[r2SCAN] triclinic thulium yttrium actinium oxide TmY7Ac8O24 (P-1) (remark: 4f levels left out): theoretical E_g = 5.0 eV